Computed values

crystal  symmetry  case  theory  result
Sc2Ag2C  -  (11-20) film, about 10 Å thick (on the ordered crystal's own axes), with Mg for the outermost Sc  HSE06 hybrid DFT  WF 3.90 eV
ScSb  No. 194  neutral Ar interstitial (Ar_i), 32-atom simulation cell  GGA-PBEsol  average DOS within approximately ±0.4 eV of the Fermi level 0.275 states/eV per atom
Au2V3  No. 139  neutral vanadium-on-Au antisite defect, 25-atom simulation cell  vdW-DF-C09  average DOS within approximately ±0.4 eV of the Fermi level 0.920 states/eV per atom; DOS spin polarization near E_F 0.51 %; net spin magnetisation per cell 2.203 Bohr magnetons; largest atomic spin magnetic moment 1.526 Bohr magnetons
Ni3Ge2  No. 166  (0001) face, thickness t = 12.2 Å  GGA-PBEsol  WF 4.77 eV